1. a-InGaZnO₄, Ga atom (bonded to 5 O; 3.55 Å from the defect) at an O vacancy holding one H (charge +1; as H on metal; the missing O was bonded to 1 In, 1 Ga and 2 Zn; nearest metals Ga at 2.0 Å, Zn at 2.2 Å, Zn at 2.4 Å, In at 3.0 Å and Ga at 3.1 Å): DFT (r2SCAN) (remark: not checked against measurements; a learned potential made the glass; without the cell's charged background, about 0.2 eV higher per unit of positive charge; with the core hole its sign may differ) initial-state gallium 1s core-electron binding energy minus its mean value in the film without defects 0.06 eV, initial-state contribution to the Ga 1s binding energy shift, referenced to the same atom with no defect present -0.05 eV